At the HSEsol level, Mo6IrCu (P4/mmm) shows a calculated energy band gap of 0.00 eV.

At the HSE06 level, In₃GaAs₂Sb₂ (C2/m, #12) shows a calculated energy band gap of 0.00 eV.

At the HSE06 level, Ir4PdAuZn6 (I4/mmm) (+1% uniaxial strain along [001]) shows a calculated energy band gap of 0.00 eV.

According to HSE06, BaAgO₂ (Cmcm, #63) (in the unit cell of BaRhO₂) (remark: doubtful: the run may have ended in a false, metastable or unconverged electronic or spin state) has a calculated energy band gap of 0.00 eV.

According to HSE06, Ti₃Nb₃Ir₂ (R32, #155) has a calculated energy band gap of 0.00 eV.

According to HSE06, Ge₃C (R3m, #160) (-2.25% axial strain along [11-20] at fixed cross-section) has a calculated energy band gap of 0.00 eV.

According to r2SCAN, iron trigallide (P4₂/mnm, #136) (in the unit cell of OsGa₃) has a calculated energy band gap of 0.73 eV.

According to LDA, Ba₄Ge₃O₁₀ (I4/mmm, #139) ([110] axis strained uniaxially by -1.5%) has a calculated energy band gap of 0.58 eV.